Computed values

Formula & Symmetry & Functional & Calculated smallest direct gap [eV] & Calculated E_g^SOC [eV] \\
\hline
Na2ScPuO6 & R-3 & r2SCAN & 2.08 & 1.64 \\